Computed values

Calculations on MgMnTe2 in P-3m1 with r2SCAN+rVV10 yield a magnetization M of 0.00 μB/atom. Calculations on As1 In1 Te1 Zn1 in R3m, no. 160 with r2SCANh yield a calculated smallest direct gap of 1.08 eV, a calculated fundamental gap including spin–orbit effects of 0.88 eV, a ρ of 5.59 g/cm³ and a decomposition energy (negative if stable) of 12 meV/atom. Calculations on K3 Np1 O6 in P21/c, no. 14 with r2SCAN yield a magnetization M of 0.00 μB/atom. Calculations on the (114) face of Al5 Mn2 Sc1 in I4/mmm, no. 139 with r2SCAN yield a surface energy γ of 1.51 J/m2. With PBEsol, we obtain for the (113) face of Ag1 Pt5 Si1 in P4/mmm, no. 123 a work function Φ of 5.32 eV. With r2SCAN, we obtain for AgRh2S4 in Fd-3m a shear modulus of elasticity of 17 GPa and a Young's modulus of 49 GPa. Calculations on Cl1 Mg2 N1 in R-3m, no. 166 with r2SCAN+rVV10 yield a cell volume per atom of 13.8 A^3/atom. Calculations on B19 MoIr in Pmma with r2SCAN yield an E_form of the lowest-energy stoichiometric antisite pair of 1.27 eV. With r2SCAN, we obtain for Ca1 Nb8 O14 in Pbam, no. 55 a shear modulus of elasticity of 101 GPa and a Young's modulus of 258 GPa. Calculations on Bi1 Lu1 O4 in P2/c, no. 13 (start: r²SCAN) with GW (G₀W₀@r2SCAN) yield a calculated E_g of 2.05 eV. With HSE06, we obtain for CdO in Fm-3m a calculated smallest direct gap of 2.27 eV and a calculated fundamental gap including spin–orbit effects of 0.88 eV. In the lab, it shows a smallest direct gap of 2.3 eV (rock salt) and an optical gap of 2.1 eV (mostly optical data, may exceed electronic gap). With r2SCAN+rVV10, we obtain for the (110) face of ordered SrHf0.75Ti0.25O3 in Im-3m, no. 229 a surface energy γ of 1.49 J/m2.